Computed values

Crystal  Case  Theory  Remark  Result
aqueous-phase Si-Si bond-breaking reaction of OH⁻ with Si(OSiH₃)(SiH₃)₂-SiH₃ (a model compound for silicon underneath its native oxide layer)  3 further explicit waters, etchant at 1 mol/L, associative path  ωB97M-V/SMD//B3LYP-D4  this method missed its lab check; the change with temperature is unreliable; rough, as its top isn't a saddle  overall free-energy barrier ΔG‡ (80 °C, largest climb from the reactants or any earlier minimum) 44.4 kJ mol⁻¹; log10 of the per-bond transition state theory rate in s⁻¹ at 80 °C in 1 M etchant 6.3
hydrolysis of the Si–C bond in SiF₃-CH₂SiH₃ (a cluster model of SiC or SiCO) by water in aqueous solution  3 further explicit waters, in pure water, associative path  ωB97M-V/SMD//B3LYP-D4  this method missed its lab check; the change with temperature is unreliable  overall free-energy barrier ΔG‡ (80 °C, largest climb from the reactants or any earlier minimum) 159.6 kJ mol⁻¹; log10 of the reaction rate per bond in 1/s from the Eyring equation for pure water at 80 °C -10.7; overall free-energy barrier ΔG‡ (160 °C, largest climb from the reactants or any earlier minimum) 173.4 kJ mol⁻¹; log10 of the reaction rate per bond in 1/s from the Eyring equation for pure water at 160 °C -7.9
the aqueous cleavage of the Zr-O bond of Zr(OH)3-OZr(OH)3 (a cluster model of ZrO2) by HBr  3 further explicit waters, etchant at 1 mol/L, its parts already together, a path on which the metal first binds the new group  ωB97M-V/SMD//B3LYP-D4  this method missed its lab check; the change with temperature is unreliable; the metal has fewer neighbors than in many solids, so may react far more easily than its film; the metal may hold too few waters; ωB97M-V's barriers on metals are below measured ones; forms with a further bridge, which can be much lower, were left out  overall free-energy barrier ΔG‡ (80 °C, largest climb from the reactants or any earlier minimum) 55.0 kJ mol⁻¹; log10 of the pseudo-first-order Eyring rate constant per bond in s⁻¹ at 80 °C and 1 mol/L preassociated etchant 4.7
etch reaction in which NH₃ in water breaks the Zn-O bond of Zn(OH)(H₂O)₂-OZn(OH)(H₂O)₂ (a cluster mimicking IGZO, ITO or another oxide of In, Ga, Zn or Sn)  3 further explicit waters, etchant at 1 mol/L, a path on which the metal first binds the new group  ωB97M-V/SMD//B3LYP-D4  this method missed its lab check; the change with temperature is unreliable; the metal has fewer neighbors than in many solids, so may react far more easily than its film; the metal may hold too few waters; ωB97M-V's barriers on metals are below measured ones; forms with a further bridge, which can be much lower, were left out  overall free-energy barrier ΔG‡ (80 °C, largest climb from the reactants or any earlier minimum) 36.0 kJ mol⁻¹; log10 of the per-bond transition state theory rate in s⁻¹ at 80 °C in 1 M etchant 7.5
aqueous SiH(SiH₃)₂-SiH₃ + H₃O⁺ reaction (acid hydrolysis of the Si–Si bond in a cluster model of silicon)  3 further explicit waters, etchant at 1 mol/L, direct path with no adduct  ωB97M-V/SMD//B3LYP-D4  this method missed its lab check; the change with temperature is unreliable; probably too high, as the hydronium must stay beside the bond  overall free-energy barrier ΔG‡ (80 °C, largest climb from the reactants or any earlier minimum) 201.5 kJ mol⁻¹; log10 of the per-bond transition state theory rate in s⁻¹ at 80 °C in 1 M etchant -16.9; overall free-energy barrier ΔG‡ (160 °C, largest climb from the reactants or any earlier minimum) 217.4 kJ mol⁻¹; log10 of the per-bond transition state theory rate in s⁻¹ at 160 °C in 1 M etchant -13.3
HF-mediated Si–O bond scission in the SiO₂ model cluster Si(OH)₃-OSi(OH)F₂ in water  3 further explicit waters, etchant at 1 mol/L, associative path  ωB97M-V/SMD//B3LYP-D4  this method missed its lab check; the change with temperature is unreliable  overall free-energy barrier ΔG‡ (80 °C, largest climb from the reactants or any earlier minimum) 48.5 kJ mol⁻¹; log10 of the per-bond transition state theory rate in s⁻¹ at 80 °C in 1 M etchant 5.7
aqueous silicon nitride etch step in which water breaks the Si-N bond of the model cluster Si(NHSiH₃)₃-NH₂ with the help of ethylene diamine  3 further explicit waters, etchant at 1 mol/L, associative path  ωB97M-V/SMD//B3LYP-D4  this method missed its lab check; the change with temperature is unreliable; ωB97M-V's Si-N barriers are far below those from measured etch rates  overall free-energy barrier ΔG‡ (80 °C, largest climb from the reactants or any earlier minimum) 76.4 kJ mol⁻¹; log10 of the per-bond transition state theory rate in s⁻¹ at 80 °C in 1 M etchant 1.6
the aqueous cleavage of the Ga-As bond of GaCl2(H2O)-AsH2 (a cluster model of GaAs) by acid hydrolysis with H3O⁺  3 further explicit waters, etchant at 1 mol/L, hydrolysis  ωB97M-V/SMD//B3LYP-D4  this method missed its lab check; the change with temperature is unreliable; the metal has fewer neighbors than in many solids, so may react far more easily than its film; the metal may hold too few waters; ωB97M-V's barriers on metals are below measured ones  overall free-energy barrier ΔG‡ (80 °C, largest climb from the reactants or any earlier minimum) 78.3 kJ mol⁻¹; log10 of the per-bond transition state theory rate in s⁻¹ at 80 °C in 1 M etchant 1.3; overall free-energy barrier ΔG‡ (160 °C, largest climb from the reactants or any earlier minimum) 95.0 kJ mol⁻¹; log10 of the per-bond transition state theory rate in s⁻¹ at 160 °C in 1 M etchant 1.5
Si(OSiH₃)₂F–OSiH₃ + H2O (aqueous Si–O cleavage, SiO₂ cluster model)  3 further explicit waters, in pure water, associative path  ωB97M-V/SMD//B3LYP-D4  this method missed its lab check; the change with temperature is unreliable  overall free-energy barrier ΔG‡ (80 °C, largest climb from the reactants or any earlier minimum) 75.1 kJ mol⁻¹; log10 of the reaction rate per bond in 1/s from the Eyring equation for pure water at 80 °C 1.8; overall free-energy barrier ΔG‡ (160 °C, largest climb from the reactants or any earlier minimum) 91.3 kJ mol⁻¹; log10 of the reaction rate per bond in 1/s from the Eyring equation for pure water at 160 °C 2.0
aqueous cleavage of the Ga-O bond of [Ga(OH)3-OSi(OH)3]⁻ (a cluster model of a silicate of Ga) by H2O2 (keeping its O-O bond)  3 further explicit waters, etchant at 1 mol/L, a path on which the metal first binds the new group  ωB97M-V/SMD//B3LYP-D4  this method missed its lab check; the change with temperature is unreliable; the metal has fewer neighbors than in many solids, so may react far more easily than its film; the metal may hold too few waters; ωB97M-V's barriers on metals are below measured ones; forms with a further bridge, which can be much lower, were left out  overall free-energy barrier ΔG‡ (80 °C, largest climb from the reactants or any earlier minimum) 79.9 kJ mol⁻¹; log10 of the per-bond transition state theory rate in s⁻¹ at 80 °C in 1 M etchant 1.0
breaking of the Si-O bond in a cluster model of SiO₂, Si(OSiH₃)(OH)₂-OSiH₃, by H₃PO₄ with H₃O⁺ participation in the aqueous phase  3 further explicit waters, etchant at 1 mol/L, its parts already together, associative path  ωB97M-V/SMD//B3LYP-D4  this method missed its lab check; the change with temperature is unreliable  overall free-energy barrier ΔG‡ (80 °C, largest climb from the reactants or any earlier minimum) 78.3 kJ mol⁻¹; log10 of the pseudo-first-order Eyring rate constant per bond in s⁻¹ at 80 °C and 1 mol/L preassociated etchant 1.3; overall free-energy barrier ΔG‡ (160 °C, largest climb from the reactants or any earlier minimum) 97.3 kJ mol⁻¹; log10 of the pseudo-first-order Eyring rate constant per bond in s⁻¹ at 160 °C and 1 mol/L preassociated etchant 1.2
the aqueous cleavage of the Si-N bond of Si(NHSiH3)2(OH)-NHSiH3 (a cluster model of silicon nitride) by HF with H3O⁺  3 further explicit waters, etchant at 1 mol/L, its parts already together, associative path  ωB97M-V/SMD//B3LYP-D4  this method missed its lab check; the change with temperature is unreliable; ωB97M-V's Si-N barriers are far below those from measured etch rates  overall free-energy barrier ΔG‡ (80 °C, largest climb from the reactants or any earlier minimum) 39.3 kJ mol⁻¹; log10 of the pseudo-first-order Eyring rate constant per bond in s⁻¹ at 80 °C and 1 mol/L preassociated etchant 7.1
the aqueous cleavage of the Si-Ge bond of SiH2(GeH3)-GeH3 (a cluster model of SiGe) by F⁻  3 further explicit waters, etchant at 1 mol/L, associative path  ωB97M-V/SMD//B3LYP-D4  this method missed its lab check; the change with temperature is unreliable; ωB97M-V's barriers for Ge and SiGe are far above those from measured etch rates  overall free-energy barrier ΔG‡ (80 °C, largest climb from the reactants or any earlier minimum) 87.8 kJ mol⁻¹; log10 of the per-bond transition state theory rate in s⁻¹ at 80 °C in 1 M etchant -0.1
the aqueous cleavage of the Al-Sb bond of Al(OH)2(H2O)-SbH2 (a cluster model of AlSb) by water  3 further explicit waters, in pure water, hydrolysis  ωB97M-V/SMD//B3LYP-D4  this method missed its lab check; the change with temperature is unreliable; the metal has fewer neighbors than in many solids, so may react far more easily than its film; the metal may hold too few waters; ωB97M-V's barriers on metals are below measured ones  overall free-energy barrier ΔG‡ (80 °C, largest climb from the reactants or any earlier minimum) 20.7 kJ mol⁻¹; log10 of the reaction rate per bond in 1/s from the Eyring equation for pure water at 80 °C 9.8; overall free-energy barrier ΔG‡ (160 °C, largest climb from the reactants or any earlier minimum) 35.2 kJ mol⁻¹; log10 of the reaction rate per bond in 1/s from the Eyring equation for pure water at 160 °C 8.7
HCl-mediated Ge–O bond scission in the GeO₂ model cluster Ge(OH)F₂-OGe(OH)₃ in water  3 further explicit waters, etchant at 1 mol/L, its parts already together, associative path  ωB97M-V/SMD//B3LYP-D4  this method missed its lab check; the change with temperature is unreliable  overall free-energy barrier ΔG‡ (80 °C, largest climb from the reactants or any earlier minimum) 25.9 kJ mol⁻¹; log10 of the pseudo-first-order Eyring rate constant per bond in s⁻¹ at 80 °C and 1 mol/L preassociated etchant 9.0
H₃PO₄-mediated Si–N bond scission in the SiCN model cluster Si(OH)₃-NHCH₃ in water  3 further explicit waters, etchant at 1 mol/L, associative path  ωB97M-V/SMD//B3LYP-D4  this method missed its lab check; the change with temperature is unreliable; ωB97M-V's Si-N barriers are far below those from measured etch rates  overall free-energy barrier ΔG‡ (80 °C, largest climb from the reactants or any earlier minimum) 29.1 kJ mol⁻¹; log10 of the per-bond transition state theory rate in s⁻¹ at 80 °C in 1 M etchant 8.6; overall free-energy barrier ΔG‡ (160 °C, largest climb from the reactants or any earlier minimum) 28.6 kJ mol⁻¹; log10 of the per-bond transition state theory rate in s⁻¹ at 160 °C in 1 M etchant 9.5